With r2SCAN + one-dimensional multiphonon theory with HSE06 coupling, we obtain for Ag<sub>Sn</sub> in tetragonal rutile SnO<sub>2</sub> (net spin 1 μB at charge 0 and 2 μB at charge -1) (remark: from an extrapolated curve; other routes probably dominate; such values missed their lab check badly, and real capture can be far faster) a direct multiphonon capture cross-section at 300 K (hole capture at charge -1) of 2e-18 cm². Calculations on an ordered monolayer of the phosphonic acid C12H24F3O3P (R-PO(OH)2 → RPO3H* + ½ H2, R = 12,12,12-trifluorododecyl) on clean Au(111) (4.58 molecules per nm², 1 per cell) with rev-vdW-DF2 (remark: not checked against measurements; without the herringbone reconstruction) yield a reaction energy per molecule (from the uncoated surface and the gas, negative if favourable) of -1.42 eV, a reaction energy per area (from the uncoated surface and the gas, negative if favourable) of -6.5 eV/nm² and a work function of the uncoated surface of 5.44 eV. Calculations on pyridine adsorbed on bare Si(111), with adatoms and rest atoms (2×2) (coverage 0.65 per nm², intact) with r2SCAN+rVV10 yield a shortest bond from adsorbate C to surface Si of 2.04 Å, a shortest bond from adsorbate N to surface Si of 1.81 Å, a largest change in C-C bond length on adsorption of 0.098 Å and a largest change in C-N bond length on adsorption of 0.073 Å. Calculations on orthorhombic TiSi<sub>2</sub> (0 0 1) in Cmcm, No. 63 (C49 structure, axes a < c < b, 17.8 Å slab, relaxed in the 1×1 cell, cut between atomic planes 1.78 Å apart, with Ti and Si outermost on both sides, for the Si atom 0.11 Å below the outermost atom) with DFT-r2SCAN yield an outward displacement from the bulk site of -0.01 Å, a lateral displacement from the bulk site of 0.01 Å, a Bader charge of -0.46 e and a shortest Si-Si distance of 2.443 Å. With HISS, we obtain for C on Si's site with added H near the interface of pseudomorphic Si0.75Ge0.25 on Si(001) (3.4 Å into the Si from interface 1) (remark: one site in one model; not checked against measurements) a binding energy (positive if bound) relative to a free H atom (charge 0 before and after) of 1.76 eV, a binding energy (positive if bound) relative to a free H atom (Fermi level at the VBM of Si0.75Ge0.25) of 1.80 eV, a binding energy (positive if bound) relative to a free H atom (Fermi level at mid-gap of Si0.75Ge0.25) of 1.76 eV and a binding energy (positive if bound) relative to a free H atom (Fermi level at the CBM of Si0.75Ge0.25) of 1.84 eV. With DFT-r2SCAN, we obtain for an O atom (bonded to 1 Ga and 3 Zn; to 1 Ga and 2 Zn without the defect; 3.43 Å from the defect) at an O vacancy (charge 0; the missing O was bonded to 4 Zn; nearest metals Zn at 1.7 Å, Zn at 1.8 Å, Zn at 2.0 Å, Zn at 3.1 Å and Zn at 3.3 Å) in non-crystalline Ga-Zn oxide of metal composition Ga:Zn = 1:2 (remark: not checked against measurements; a learned potential made the glass; with the core hole its sign may differ) an initial-state O 1s binding-energy shift (relative to its element's mean in the defect-free film) of -0.41 eV and an initial-state O 1s binding-energy shift (relative to the same atom without the defect) of 0.14 eV. With RPBE//rev-vdW-DF2, we obtain for Rh(cyclohexa-1,3-diene)_ads + O_ads → Rh(cyclo[CH<sub>2</sub>CHCHCHCHCH])_ads + OH_ads on the (100) facet of rhodium (chd: 1,3-cyclohexadiene) (remark: a lower path, on which other bonds change too, may exist) an activation barrier from the separately adsorbed reactants of 0.97 eV. With HSE06 ΔSCF on r2SCAN+rVV10 geometries, we obtain for a surface Hf atom (bonded to 6 O, and to Se of the adsorbate; 1.8 Å below the adsorbate-free surface's top heavy atom) beside intact adsorbed H2Se on hydroxylated m-HfO<sub>2</sub>(-111) slab with 2.3 singly coordinated and 2.3 bridge-bonded OH groups per nm² of surface (coverage 0.76 per nm²) (remark: its lab check passed, but had no case like this; at best metastable, as a reacted form is lower; less sure for a transition metal in a compound) a core-level Hf 4f7/2 binding-energy shift (relative to the substrate's own line) of 0.14 eV.